DFT results

WGeO4 (Pnna)
functional: sX-LDA
theoretical minimum direct band gap: 1.536 eV

tetragonal carbon disulphide (P4<sub>2</sub>/mnm)
functional: DD-r2SCANH
theoretical minimum direct band gap: 5.783 eV

C2H6Hg (P21/c), +3.38% shear strain between [001] and [010]
functional: HSE06+D3
theoretical minimum direct band gap: 5.346 eV
strain energy: 0.200 meV per atom
τ: 0.177 GPa

SrTa2O6 (P4/mmm)
functional: hybrid DFT (HSE06)
theoretical minimum direct band gap: 4.182 eV
isotropic shear modulus μ (Hill approximation): 104.4 GPa
modulus of elasticity (Hill average): 270.8 GPa
elastic stiffness c11: 469.8 GPa
elastic stiffness c12: 69.08 GPa
elastic stiffness c13: 119.9 GPa
experiment: SrTa2O6 (orthorhombic, Pnma): band gap 4.4 eV

orthorhombic CCl<sub>2</sub>F<sub>3</sub>I (Cmce)
functional: r2SCAN+D3(BJ)
theoretical minimum direct band gap: 2.471 eV

tetragonal MgLa<sub>2</sub>BaS<sub>5</sub> (I4/mcm)
functional: SCAN0
theoretical minimum direct band gap: 3.236 eV

rhombohedral VNa<sub>3</sub>SSe<sub>3</sub> (R3m), in the unit cell of Ag<sub>3</sub>VSSe<sub>3</sub>
functional: HSE12s
theoretical minimum direct band gap: 2.909 eV

monoclinic In<sub>6</sub>S<sub>4</sub>Se<sub>2</sub>Te<sub>3</sub> (Cm)
functional: HSE06+D3(BJ)
theoretical minimum direct band gap: 0.521 eV